First-principles data

GGA-PBEsol gives SrCa₃Zn₆Ga₂ in R3m (remark: without LO-TO splitting) an ω_max(Γ) of 197 cm⁻¹.

GGA-PBEsol predicts that Hg₃In₃As₂PSe₃ in Cm ((010) plane strained biaxially by +4.5%, remaining dimensions unchanged) (remark: without LO-TO splitting) has an ω_max(Γ) of 279 cm⁻¹.